Computed values

Formula, Case, Functional, Remark, Result
"InGaZnO4 (amorphous, low density, 5.24 g/cm³)", "O atom (bonded to 3 Ga; 3.21 Å from the defect) at an O vacancy (charge 0; the missing O was bonded to 1 In, 1 Ga and 1 Zn; nearest metals Ga at 1.5 Å, In at 1.9 Å, Zn at 3.0 Å, Zn at 3.4 Å and Zn at 3.7 Å)", HSE06 on r2SCAN geometries, such values missed their lab check; a learned potential made the glass, ¹⁷O QCC (C_Q) 4.65 MHz
amorphous indium gallium zinc oxide with an atomic ratio of In:Ga:Zn = 5:1:3, "O atom (bonded to 3 In; to 3 In and 1 Zn without the defect; 1.67 Å from the defect) at interstitial H (charge +1; as a hydroxyl; nearest metals Zn at 2.2 Å, Ga at 2.4 Å, In at 2.5 Å, In at 2.8 Å and In at 2.9 Å)", LAK on r2SCAN geometries, such values missed their lab check; a learned potential made the glass, ¹⁷O QCC (C_Q) 3.59 MHz
amorphous GaZnO_x (Ga/Zn = 1/1), "O atom (bonded to 1 Ga and 3 Zn; 3.93 Å from the defect) at interstitial H (charge -1; as a hydroxyl; nearest metals Ga at 2.2 Å, Ga at 2.4 Å, Zn at 2.4 Å, Zn at 2.6 Å and Zn at 2.7 Å)", HSE06 on r2SCAN geometries, "such values missed their lab check; a learned potential made the glass; metals trap two of the electrons, and in HSE06 such forms are almost never as stable as charge +1; includes a lasting rearrangement of the glass", ¹⁷O QCC (C_Q) -2.04 MHz
amorphous indium gallium zinc oxide with an atomic ratio of In:Ga:Zn = 1:3:2, "O atom (bonded to 1 Ga and 2 Zn; 1.61 Å from the defect) at interstitial H (charge -1; as a hydroxyl; nearest metals Ga at 2.4 Å, Zn at 2.5 Å, Zn at 2.5 Å, Zn at 2.7 Å and Ga at 2.7 Å)", LAK on r2SCAN geometries, "such values missed their lab check; a learned potential made the glass; metals trap two of the electrons, and in HSE06 such forms are almost never as stable as charge +1; includes a lasting rearrangement of the glass", ¹⁷O QCC (C_Q) 2.93 MHz
amorphous indium gallium zinc oxide with an atomic ratio of In:Ga:Zn = 3:1:2, "O atom (bonded to 2 In and 1 Ga; 2.72 Å from the defect) at an O vacancy holding one H (charge -1; as H on metal; the missing O was bonded to 2 In and 1 Ga; nearest metals Ga at 1.8 Å, In at 2.2 Å, In at 2.4 Å, Ga at 3.4 Å and Zn at 3.5 Å)", DFT (r2SCAN), "such values missed their lab check; a learned potential made the glass; it may ionize in a larger cell; metals trap two of the electrons, and in HSE06 such forms are almost never as stable as charge +1", ¹⁷O QCC (C_Q) 5.07 MHz; quadrupolar asymmetry 0.47
amorphous indium gallium zinc oxide with an atomic ratio of In:Ga:Zn = 1:1:4, "O atom (bonded to 1 In and 3 Zn at 1.95 to 2.13 Å), quenched structure 1, no defects", LAK on r2SCAN geometries, such values missed their lab check; a learned potential made the glass, ¹⁷O QCC (C_Q) -3.01 MHz
amorphous InZnO_x (In/Zn = 2/1), "O atom (bonded to 2 In and 1 Zn; 3.19 Å from the defect) at an O vacancy holding one H (charge +1; as H on metal; the missing O was bonded to 3 In; nearest metals In at 2.0 Å, In at 2.1 Å, In at 2.8 Å, In at 3.3 Å and In at 3.7 Å)", LAK on r2SCAN geometries, such values missed their lab check; a learned potential made the glass, ¹⁷O QCC (C_Q) 4.77 MHz
amorphous GaZnO_x (Ga/Zn = 5/1), "O atom (bonded to 3 Ga; 3.75 Å from the defect) at interstitial H (charge +1; as a hydroxyl; nearest metals Ga at 2.3 Å, Ga at 2.4 Å, Zn at 2.4 Å, Ga at 2.7 Å and Ga at 2.8 Å)", LAK on r2SCAN geometries, such values missed their lab check; a learned potential made the glass, ¹⁷O QCC (C_Q) 5.33 MHz
amorphous indium gallium zinc oxide with an atomic ratio of In:Ga:Zn = 2:1:1, "O atom (bonded to 1 In, 1 Ga and 2 Zn; 3.07 Å from the defect) at interstitial H (charge -1; as H on metal; nearest metals Zn at 1.6 Å, Zn at 1.7 Å, In at 2.6 Å, Ga at 2.9 Å and Zn at 3.2 Å)", DFT (r2SCAN), such values missed their lab check; a learned potential made the glass; usually not the lowest form at this charge; includes a lasting rearrangement of the glass, ¹⁷O QCC (C_Q) 2.67 MHz; quadrupolar asymmetry 0.80
amorphous indium gallium zinc oxide with an atomic ratio of In:Ga:Zn = 3:2:1, "O atom (bonded to 2 In, 1 Ga and 1 Zn; 2.51 Å from the defect) at interstitial H (charge +1; as a hydroxyl; nearest metals In at 2.6 Å, Ga at 2.6 Å, In at 2.8 Å, In at 3.1 Å and In at 3.1 Å)", LAK on r2SCAN geometries, such values missed their lab check; a learned potential made the glass; includes a lasting rearrangement of the glass, ¹⁷O QCC (C_Q) 4.47 MHz
amorphous InZnO_x (In/Zn = 1/5), "O atom (bonded to 1 In and 3 Zn at 1.96 to 2.14 Å), quenched structure 1, no defects", HSE06 on r2SCAN geometries, such values missed their lab check; a learned potential made the glass, ¹⁷O QCC (C_Q) -2.13 MHz
amorphous indium gallium zinc oxide with an atomic ratio of In:Ga:Zn = 2:1:2, "O atom (bonded to 3 In and 1 Zn; 2.96 Å from the defect) at interstitial H (charge -1; as H on metal; nearest metals In at 1.9 Å, In at 2.0 Å, Zn at 3.1 Å, Zn at 3.3 Å and Zn at 3.5 Å)", LAK on r2SCAN geometries, "such values missed their lab check; a learned potential made the glass; usually not the lowest form at this charge; includes a lasting rearrangement of the glass; the sign means little, as η is near 1", ¹⁷O QCC (C_Q) 2.73 MHz